v2-sregTM gives a neutral W-on-Cu antisite (14-fold site) in orthorhombic Al₆Cu₂RuW in Amm2 (30-atom host supercell) a density of states N(E) averaged over approximately EF ± 0.4 eV of 0.406 states/eV per atom.

DFT-HSE06 gives an Al-for-Zn substitution in cubic CaScZn₄ in F4̄3m (1-in-16 replacement) a density of states N(E) averaged over approximately EF ± 0.4 eV of 0.413 states/eV per atom.

r2SCAN+D3(BJ)-ATM predicts that tetragonal CdPPt₅ in P4/mmm has a density of states N(E) averaged over approximately EF ± 0.4 eV of 0.404 states/eV per atom.

DFT (LDA) gives Au substituting for Ni in VNi in P4/nmm (1 in 16) a density of states N(E) averaged over approximately EF ± 0.4 eV of 0.986 states/eV per atom.

DFT-r2SCAN predicts that a neutral O vacancy (3-fold site) in RbAmCO5 in P63/mmc (48-atom cell) (remark: doubtful) has a density of states N(E) averaged over approximately EF ± 0.4 eV of 0.332 states/eV per atom and a spin polarization near EF of 100 %.

DFT-PBEsol predicts that Tl substituting for In (next to 4 In and 2 Se) in In2Se in C2/m (1 in 16) has a density of states N(E) averaged over approximately EF ± 0.4 eV of 0.197 states/eV per atom.

GAM gives the neutral Cu vacancy in orthorhombic CuMnSe₄Sn in Imma (28-atom host supercell) a density of states N(E) averaged over approximately EF ± 0.4 eV of 0.320 states/eV per atom, a spin polarization near EF of 36.74 %, a total spin moment per cell of 13.79 μ_B and a largest local magnetic moment (spin contribution) of 3.759 μ_B.

DFT-HSE06 predicts that a neutral Ru-on-Ir antisite in tetragonal Ga₂IrRuSr in I4̄m2 (25-atom host supercell) has a density of states N(E) averaged over approximately EF ± 0.4 eV of 0.618 states/eV per atom.

DFT-r2SCAN gives neutral interstitial H in tetragonal GaSi₂Y₂ in P4/mbm (30-atom host supercell) a density of states N(E) averaged over approximately EF ± 0.4 eV of 0.341 states/eV per atom.

AM05 gives a Se-for-N substitution in tetragonal Mn₃N₂ in I4/mmm (1-in-16 replacement) a density of states N(E) averaged over approximately EF ± 0.4 eV of 0.687 states/eV per atom, a spin polarization near EF of -4.07 %, a total spin moment per cell of 2.528 μ_B and a largest local magnetic moment (spin contribution) of 2.971 μ_B.

N12 gives a neutral Ni-on-Cu antisite in tetragonal Al₄Co₂CuNi in P4/mmm (32-atom host supercell) a density of states N(E) averaged over approximately EF ± 0.4 eV of 0.544 states/eV per atom, a spin polarization near EF of -3.19 %, a total spin moment per cell of 2.382 μ_B and a largest local magnetic moment (spin contribution) of 0.279 μ_B.

BEEF-vdW predicts that tetragonal Al₂Ru₃TaTi₄ in P4mm has a density of states N(E) averaged over approximately EF ± 0.4 eV of 0.928 states/eV per atom.

MVS predicts that Nb substituting for Zr in ZrTi3Au4 in P4mm (1 in 4) has a density of states N(E) averaged over approximately EF ± 0.4 eV of 0.511 states/eV per atom.

DFT-PBEsol gives the neutral Al vacancy (next to 6 Al, 2 Cu and 2 Ir) in tetragonal Al₆CuIrTi in P4mm (36-atom host supercell) a density of states N(E) averaged over approximately EF ± 0.4 eV of 0.479 states/eV per atom.

DFT-HSE06 gives an In-for-Ga substitution in orthorhombic AlCa₅Ga₂ in Fmmm (1-in-8 replacement) a density of states N(E) averaged over approximately EF ± 0.4 eV of 0.565 states/eV per atom.

DFT-PBEsol gives a neutral In-on-Se antisite in tetragonal In₃SbSe₂ in I4/mmm (30-atom host supercell) a density of states N(E) averaged over approximately EF ± 0.4 eV of 0.310 states/eV per atom.